{"formula": "Si₇C", "sg": "P4̄3m, no. 215", "case": "neutral vacant Si site (next to 1 C), 32-atom supercell, Si-rich conditions", "xc": "DFT-PBE", "defect formation enthalpy ΔHf [eV]": 2.16}
{"formula": "GaN", "sg": "P6₃mc, no. 186", "case": "neutral interstitial Li atom, (0001) biaxial strain ε = +4.5%, 36-atom cell, N-rich limit", "xc": "r²SCAN+D3(BJ)", "remark": "doubtful: it includes the strain energy of another functional's geometry", "defect formation enthalpy ΔHf [eV]": 1.39}
{"formula": "Hf₂Ge", "sg": "I4/mcm, no. 140", "case": "neutral vacant Hf site, (001) biaxial strain ε = -2%, 24-atom cell, Ge-rich limit", "xc": "PET-OMat-S (machine-learned potential)", "defect formation enthalpy ΔHf [eV]": 2.30}
{"formula": "LaScTa₂O₈", "sg": "Cm, no. 8", "case": "neutral interstitial Cu atom, 24 atoms per supercell, pure elements as reference", "xc": "MACE-MPA-0 (machine-learned potential)", "defect formation enthalpy ΔHf [eV]": 2.41}